First-principles data

Formula; Symmetry; Case; Theory; Result
LaCr6S8; R-3, No. 148; B_i⁰, 30-atom cell; DFT (LDA); density of states within about 0.4 eV of the Fermi level 0.452 states/eV per atom
Sc2RhZn; P4/mmm, No. 123; -; DFT (PBEsol); volume 17.2 Å³ per atom